Simulation summary

Within r²SCAN+D3(BJ), Te5S (space group P1) is found to have an average volume per atom of 33 Å^3/atom. Within DFT (PBEsol), SrIn2P2 (space group C2/m) is found to have a G_VRH of 35.15 GPa, a Young's modulus E in the Hill approximation of 87.25 GPa, a VRH Poisson's ratio of 0.241, a longitudinal sound velocity vl (polycrystalline) of 4.591 km/s, a vt (polycrystal) of 2.682 km/s and a θD from elastic constants of 299.8 K. Within HSE06 hybrid DFT, a two-dimensional (2D) nanosheet of Ti2CF2 is found to have a DOS within ~0.4 eV of EF of 0.261 states/eV per atom. a Sr8Ag(100) slab (space group I4/mmm) (film thickness 20.5 Å) was studied in HSE06 hybrid DFT (remark: doubtful: it includes the strain energy of another functional's geometry), where its specific surface energy equals 0.3 J m⁻².